DFT results

[ωB97M(2) with measured sublimation enthalpies] reaction Ru(Me-amd)2(CO)2(g) + 2 Al(CH3)3(g) → Ru(s) + 2 Al(Me-amd)(CH3)2(g) + C2H6(g) + 2 CO(g), Me-amd: N,N'-dimethylacetamidinate (remark: the same calculation in ωB97M-V missed its lab check): ΔH_298K for the reaction = -2.25 eV
[ωB97M-V with measured sublimation enthalpies] reaction Rh(EtCp)(CO)2(g) + 37/2 O3(g) → Rh(s) + 7 CO2(g) + 2 CO(g) + 37/2 O2(g) + 9/2 H2O(g) (remark: this method missed its lab check): ΔH_298K for the reaction = -74.45 eV